Simulation summary

r²SCAN predicts that Hf2BBi (R-3m) has a minimum Hf–B interatomic distance of 2.37 Å and a minimum Hf–Bi interatomic distance of 3.14 Å.
r²SCAN predicts that LiYBe2H8 (P-3m1) has a hole effective mass in the ab plane of 0.95 m_e and a hole mass parallel to the c-axis of 1.4 m_e.